DFT results

Compound & Symmetry & Functional & Bulk-to-shear modulus ratio & P-wave velocity V_P [km/s] & Transverse elastic wave velocity v_t [km/s] & Average speed of sound [km/s] & Characteristic Debye temperature Θ [K] & κ_min [W/m·K] \\
\hline
rhombohedral SnSb2Te4 & R-3m & r2SCAN+rVV10 & 1.45 & 3.15 & 1.89 & 2.09 & 195 & 0.38 \\
tetragonal In2BiP & I-42d & r2SCAN+rVV10 & 2.14 & 3.64 & 1.95 & 2.18 & 206 & 0.43 \\
trigonal K2S2O6 & P321 & r2SCAN & 1.50 & 3.53 & 2.10 & 2.32 & 267 & 0.64 \\
monoclinic NiFeSe4 & P2_1/c & r2SCAN & 1.19 & 5.26 & 3.31 & 3.64 & 420 & 0.99 \\